Simulation summary

We ran PBE on O6 Pb2 Sn1 Zr1 (Fm-3m) and found that its heat of formation is -1.9 eV per atom.